{"formula": "monoclinic HfO2", "sg": "P21/c", "case": "Lu-La pair (LuHf–LaHf)", "xc": "HSE06 hybrid DFT", "remark": "the host may rearrange around La_Hf–Lu_Hf(+2); the host may rearrange around La_Hf(+1)", "E_bind ((La_Hf–Lu_Hf)^{••} formed from La_Hf^{•} + Lu_Hf^{•}, positive = bound) [eV]": 1.18}